Calculations on a Si atom (bonded to 1 O at 1.72 Å, 1 H at 1.73 Å and 3 Si at 2.32 to 2.36 Å; bonded to the added H; 1.2 Å into the Si from the interface) at interstitial H (charge -1; 2.6 Å into the Si from the interface) in a stack of SiO2 layer on the (110) surface of silicon with r2SCAN ΔSCF on HSE06 geometries (remark: atoms' shifts narrowly missed their lab check; one small model of the interface; the frozen core made Si's shifts 12% too large in test molecules) yield a defect-induced shift in the Si 2p binding energy of the same atom of -1.04 eV. With PBEsol ΔSCF on HSE06 geometries, we obtain for a Si atom (bonded to 4 C at 1.79 to 1.90 Å; bonded to the added C; 5.8 Å into the 4H-SiC from the interface at the Si face (0001) of 4H-SiC) at interstitial C (charge 0; spin moment 2 μB; 6.8 Å into the 4H-SiC from the interface at the Si face (0001) of 4H-SiC) in a stack of SiO2 on the polar planes of SiC (4H polytype) (remark: atoms' shifts narrowly missed their lab check; one small model of the interface; the mean of any spin-split line; the frozen core made Si's shifts 12% too large in test molecules) a defect-induced shift in the Si 2p binding energy of the same atom of -0.23 eV.